First-principles data

YAl2BN4 (space group P3m1) | rev-vdW-DF2 | density of states within about 0.2 eV of the Fermi energy 0.152 states/eV per atom
tetragonal TiMoRu3Co3 (space group P4mm) | r2SCAN | density of states within about 0.2 eV of the Fermi energy 1.087 states/eV per atom
Ag3Bi3AuSb (space group Pmm2) | PBE | density of states within about 0.2 eV of the Fermi energy 0.343 states/eV per atom
tetragonal TiNbCu2 (space group P4mm), cell parameters taken from TiMoCu2 | PBEsol | density of states within about 0.2 eV of the Fermi energy 0.629 states/eV per atom | average vF 3.197 10⁵ m/s
L21 MnCo2Ga | r2SCAN | density of states within about 0.2 eV of the Fermi energy 0.647 states/eV per atom | average vF 2.353 10⁵ m/s | electron spin polarization in an energy window around EF 19.84 % | GH 99.75 GPa | E_VRH 254.0 GPa | elastic stiffness constant C11 255.4 GPa
ReMoSe4 (space group P-6m2) | PBE+D3(BJ) | density of states within about 0.2 eV of the Fermi energy 0.561 states/eV per atom
Hg3SSe2 (space group P-3m1), on the lattice of Cd3SSe2 | r2SCAN+D4 (remark: doubtful) | density of states within about 0.2 eV of the Fermi energy 0.416 states/eV per atom
tetragonal SiIn (space group I-4m2) | PBE | density of states within about 0.2 eV of the Fermi energy 0.491 states/eV per atom | average vF 10.12 10⁵ m/s